Computed values

Al5 Ti1 Zn2 in C2/m, No. 12, +2% biaxial strain in the (010) plane | MACE-MPA-0 (machine-learned potential) (remark: doubtful) | energy relative to the unstrained cell: 4.675 meV/atom | mean in-plane stress, positive in tension: 2.332 GPa
Sb1 Sc2 Se1 in R3̄m, No. 166 | PET-OMat-S (machine-learned potential) | formation energy: -1.25 eV per atom
Mn2 Sn2 Tm1 in I4/mmm, No. 139 | PET-OMat-S (machine-learned potential) | formation energy: -0.12 eV per atom
B1 Mg3 N3 in P4/mmm, No. 123 | OFR2 | mean electron effective mass: 0.25 electron masses
Pb2FeNbO6 in Fm-3m | hybrid DFT (HSE06) (remark: not the ground state) | largest spin moment on one atom: 4.237 μB [measured: PbFe0.5Nb0.5O3 (alloy, rhombohedral perovskite, R3): ordered moment = 0.8 μB (polycrystal, for Fe, 77 K, neutron diffraction)]
Ga2 In3 N1 Sb4 in Imm2, No. 44 | DFT-PBEsol | volume: 27.5 Å³ per atom
RuCo2AgCu4 in R-3m | SevenNet-0 (machine-learned potential) | formation energy: 0.31 eV per atom
Al1 Rh4 Sc2 Zn1 in P4/mmm, No. 123 | vdW-DF3-opt1 | formation energy: -0.97 eV per atom
Co1 Ru7 in Fm3̄m, No. 225, +0.8% biaxial strain in the (001) plane | optB88-vdW | density of states within about 0.2 eV of the Fermi level: 1.078 states/eV per atom
Cl2 Hg1 S1 Sb2 Se1 in Cm, No. 8 | GW (G0W0@HSE06) | calculated band gap: 2.28 eV
Al1 Cu1 Zr2 in P4/mmm, No. 123 | SevenNet-l3i5 (machine-learned potential) | formation energy: -0.31 eV per atom
CdGeO₃ perovskite | DFT (r2SCAN) | formation energy: -1.59 eV per atom
F3 P1 S1 in Pmn2₁, No. 31, at 8 GPa | r2SCAN+D3(BJ) | mean electron effective mass: 0.72 electron masses
MoNi8 in I4/mmm | DFT-PBEsol | volume: 10.8 Å³ per atom
Co5 Fe1 Mg2 in I4/mmm, No. 139 | DFT (LDA) | density of states within about 0.2 eV of the Fermi level: 0.732 states/eV per atom | spin polarisation near the Fermi level: -40.29 % | largest spin moment on one atom: 2.435 μB
Ge3 La3 Ru2 in C2/m, No. 12 | DFT (r2SCAN) | mean distance from the Ge site to its first shell of neighbours: 3.143 Å